DFT results

When antifluorite Li2Te (Fm-3m) (-1.2% uniaxial strain along [111]) is calculated with PET-OMAD-S+D3(BJ) (machine-learned potential), the strain energy Es is 0.463 meV per atom and the stress along the uniaxial loading direction (positive for tension) is -0.593 GPa.
We ran PET-MAD-S 1.6 (machine-learned potential) on zinc-blende carborundum (-2.4% strain applied along the [110] axis) and found that its strain energy Es is 8.323 meV per atom and its stress along the uniaxial loading direction (positive for tension) is -10.82 GPa.
When wurtzite boron nitride ((101̄0) biaxial strain, ε∥ = +2%, ε⊥ = 0) is calculated with DFT-PBEsol, the strain energy Es is 14.47 meV per atom and the mean in-plane normal stress in the tension-positive convention is 19.39 GPa.
We ran DFT (r2SCAN) on tetragonal titanium diantimonide (No. 140) ((001)-plane biaxial strain: +1.5%) and found that its strain energy Es is 5.715 meV per atom and its mean in-plane normal stress in the tension-positive convention is 2.684 GPa.
We ran MACE-MPA-0 (machine-learned potential) on α-diplatinum silicide ((001) biaxial strain, ε∥ = +1%, ε⊥ = 0) (remark: doubtful) and found that its strain energy Es is 3.835 meV per atom and its mean in-plane normal stress in the tension-positive convention is 3.821 GPa.
When cubic dimagnesium silicide ((001)-plane biaxial strain: -1.5%) is calculated with PBEsol+D3(BJ), the strain energy Es is 4.439 meV per atom and the mean in-plane normal stress in the tension-positive convention is -2.363 GPa.
We ran PBE+U on tetragonal lead(II) titanate ((001)-plane biaxial strain: -1.6%) and found that its strain energy Es is 3.648 meV per atom and its mean in-plane normal stress in the tension-positive convention is -1.671 GPa.
We ran DFT-PBEsol on tetragonal InBN₂ (No. 115) ((001)-plane biaxial strain: -3%) and found that its strain energy Es is 22.21 meV per atom and its mean in-plane normal stress in the tension-positive convention is -12.35 GPa.
We ran PET-OMat-S (machine-learned potential) on fcc palladium ((001)-plane biaxial strain: -3%) and found that its strain energy Es is 8.579 meV per atom and its mean in-plane normal stress in the tension-positive convention is -3.478 GPa.
When zinc-blende cadmium(II) telluride (No. 216) ((001)-plane biaxial strain: +3%) is calculated with DFT (LDA), the strain energy Es is 7.486 meV per atom and the mean in-plane normal stress in the tension-positive convention is 1.239 GPa.
We ran DFT-PBEsol on rhombohedral HfSiC₂ (No. 160) ((0001)-plane biaxial strain: -0.5%) and found that its strain energy Es is 0.810 meV per atom and its mean in-plane normal stress in the tension-positive convention is -1.716 GPa.
When cubic Na₃OCl (No. 221) ((001)-plane biaxial strain: +0.5%) is calculated with PET-MAD-S 1.6 (machine-learned potential), the strain energy Es is 0.229 meV per atom and the mean in-plane normal stress in the tension-positive convention is 0.417 GPa.